{"compound": "FeCo2Ni2", "space_group": "Cm", "method": "GGA-PBEsol", "unit-cell parameter a [Å]": 4.244, "unit-cell parameter b [Å]": 2.450, "lattice constant c [Å]": 10.22, "density [g/cc]": 9.182, "average nearest-neighbor distance [Å]": 2.450, "mean nearest-neighbour (NN) distance of nickel for a coordination number of 12 [Å]": 2.457}
{"compound": "Fe2Pt2PdNi3", "space_group": "P4mm", "system": "Li_Ni (next to 4 Fe, 6 Ni and 2 Pd), 1 in 12", "method": "r²SCAN", "unit-cell parameter a [Å]": 3.785, "lattice constant c [Å]": 7.187, "mean dopant-site bond length (CN = 12) [Å]": 2.599, "relative change in volume per atom [%]": 0.249}
{"compound": "TaV5Rh2", "space_group": "P-4m2", "system": "Mo_Ta, 1 in 4", "method": "GGA-PBEsol", "unit-cell parameter a [Å]": 4.764, "lattice constant c [Å]": 4.829, "mean dopant-site bond length (CN = 14) [Å]": 2.771, "relative change in volume per atom [%]": -0.558}
{"compound": "PoSe3", "space_group": "Im-3m", "method": "r²SCAN", "unit-cell parameter a [Å]": 5.920, "density [g/cc]": 7.137, "average nearest-neighbor distance [Å]": 2.960, "minimum nearest-neighbour distance [Å]": 2.960}